Computed values

MoCl5 adsorbed on Mo(321) precovered with 5.4 Si per nm², 1.11 nm² cell by rev-vdW-DF2 (remark: an adsorbed state may be short-lived; it may split as it lands) => net Bader charge on the adsorbate -1.61 e, work function change on adsorption 1.09 eV, highest harmonic wavenumber of the adsorbate 345 cm-1
H2O adsorbed on the Ir(111) surface with 1.9 preadsorbed EtCp ligands per nm², slab cell with a surface area of 1.61 nm² by rev-vdW-DF2 => net Bader charge on the adsorbate -0.06 e, work function change on adsorption 0.11 eV, highest harmonic wavenumber of the adsorbate 3702 cm-1
Ru(CH3)Cp(CO)2 adsorbed on Ru(0001) precovered with 6.3 CH3 per nm², slab cell with a surface area of 1.59 nm² by rev-vdW-DF2 (remark: the layer rearranges into a higher form than its reference, and a lower one may exist; the search may have missed a lower arrangement of the layer) => net Bader charge on the adsorbate -1.01 e, work function change on adsorption 0.00 eV, highest harmonic wavenumber of the adsorbate 3168 cm-1
atomic H adsorbed on Al/Co-terminated CoAl(110) precovered with 3.3 CH2CHCH2 per nm², 0.91 nm² cell by rev-vdW-DF2 => net Bader charge on the adsorbate -0.44 e, work function change on adsorption -0.08 eV, highest harmonic wavenumber of the adsorbate 1153 cm-1
HI on Si-precovered (15.6 nm⁻²), Si-terminated NiSi2(111), slab cell with a surface area of 1.15 nm² by rev-vdW-DF2 (remark: an adsorbed state may be short-lived) => net Bader charge on the adsorbate -0.03 e, work function change on adsorption -0.14 eV, highest harmonic wavenumber of the adsorbate 2089 cm-1
N2H4 on m-HfO2(-111) bearing 2.3 singly coordinated OH, 2.3 bridging OH and 2.3 molecular H2O per nm², coverage 0.76 × 10¹⁴ cm⁻², molecular state by r2SCAN+rVV10 => net Bader charge on the adsorbate 0.08 e, vacuum level shift on adsorption -0.62 eV
SiFI adsorbed on Co/Si-terminated CoSi2(110) by rev-vdW-DF2 => net Bader charge on the adsorbate 0.08 e, work function change on adsorption (one adsorbate per 1.21 nm²) -0.07 eV, highest harmonic wavenumber of the adsorbate 841 cm-1
incoming Cl atom adsorbed on Rh(211) with 3.7 P per nm² already on the surface, slab cell with a surface area of 1.07 nm² by rev-vdW-DF2 => net Bader charge on the adsorbate -0.39 e, work function change on adsorption 0.12 eV, highest harmonic wavenumber of the adsorbate 258 cm-1
CH3 on Si-terminated NbSi2(10-12) with 5.2 I atoms per nm² preadsorbed, slab cell with a surface area of 1.53 nm² by rev-vdW-DF2 => net Bader charge on the adsorbate -0.63 e, work function change on adsorption 0.00 eV, highest harmonic wavenumber of the adsorbate 3017 cm-1
cyclo[CCH2CHCHCHCHCH2CH] adsorbed on Al/Cu-terminated θ-CuAl2(101) by rev-vdW-DF2 (remark: the surface itself rearranges) => net Bader charge on the adsorbate -2.04 e, work function change on adsorption (one adsorbate per 1.41 nm²) -0.46 eV, highest harmonic wavenumber of the adsorbate 2988 cm-1
SiHCl2 adsorbed on the CO-precovered (8.6 nm⁻²), Ni/Si-terminated NiSi(111) surface, slab cell with a surface area of 1.16 nm² by rev-vdW-DF2 (remark: the layer rearranges into a higher form than its reference, and a lower one may exist) => net Bader charge on the adsorbate 0.01 e, work function change on adsorption 0.01 eV, highest harmonic wavenumber of the adsorbate 2209 cm-1